Computed values

crystal	case	functional	remark	result
β-Si₃N₄(0001) surface terminated with 6.0 NH₂ and 6.0 NH per nm²	band of the antisymmetric N-H stretch of weakly hydrogen-bonded NH2 bonded to Hf and Si (the lower in wavenumber of 2 such; one mode per cell) at the reacting site before the step N-HfCl(NH2)2* + NH3 → N-Hf(NH2)3* + HCl (earlier: HfCl4 binds at N-H and loses Cl as HCl, then NH3 replaces the grafted group's Cl with NH2, releasing HCl (twice)), 1.5 nm² cell	rev-vdW-DF2	such values missed their lab check in r2SCAN+rVV10	harmonic frequency 3411 cm⁻¹
hydroxylated α-Al₂O₃(0001) (15.3 bridging OH/nm²)	band of the Mo-O stretch of O bonded to Al and Mo (one mode per cell) at the reacting site after the step O-MoF5* + H2O → O-MoF4(OH)* + HF (earlier: MoF6 binds at O-H and loses F as HF), 1.4 nm² cell	rev-vdW-DF2	such values missed their lab check in r2SCAN+rVV10; the product may have lower forms	harmonic frequency 857 cm⁻¹
hydroxylated (101) face of α-cristobalite SiO₂ with 4.9 OH nm⁻² present as single silanols	band of the O-C stretch of CH2 bonded to C and O (mixed with the rock of CH3 bonded to C; the 2nd highest in wavenumber of 3 such; one mode per cell) at the reacting site after the step O-H* + Hf(OEt)4 → O-Hf(OEt)3* + EtOH, 1.6 nm² cell	PBEsol	such values missed their lab check in r2SCAN+rVV10; the product may have lower forms	harmonic frequency 1112 cm⁻¹
clean Si(111)-2×2 with adatoms	band of the antisymmetric deformation of GeH3 bonded to Si (4 modes per cell) at the reacting site after the step Ge2H6(g) → GeH3* + GeH3* (at an adatom and the nearest rest atom (bare Si and bare Si)), 1.5 nm² cell	r2SCAN+rVV10	the product may have lower forms	intensity-weighted band center in the harmonic approximation 874 cm⁻¹; harmonic wavenumber after deuteration (H → D) 621 cm⁻¹
hydroxylated monoclinic HfO2(-111), with 2.3 terminal OH and 2.3 bridging OH per nm²	band of the bend of OH bonded to Hf and Mo (mixed with the Hf-O stretch of OH bonded to Hf and Mo; the lower in wavenumber of 2 such; one mode per cell) at the reacting site after the step O-MoF5* + H2O → O-MoF4(OH)* + HF (earlier: MoF6 binds at O-H and loses F as HF), 1.3 nm² cell	PBEsol	such values missed their lab check in r2SCAN+rVV10; other bonds also changed, which the equation doesn't show; the product may have lower forms; less sure, as it couples to atoms that were held	harmonic frequency 407 cm⁻¹
amorphous InGaZnO4 with 6.9 OH per nm²	band of the Si-O stretch of OH bonded to Ga and Si (one mode per cell) at the reacting site after the step O-SiH2(NHtBu)* + H2O → O-SiH2(OH)* + tBuNH2 (earlier: SiH2(NHtBu)2 binds at O-H and loses NHtBu as tBuNH2), 1.2 nm² cell	rev-vdW-DF2	such values missed their lab check in r2SCAN+rVV10; one small patch, and a learned potential made the glass; the product may have lower forms	harmonic frequency 786 cm⁻¹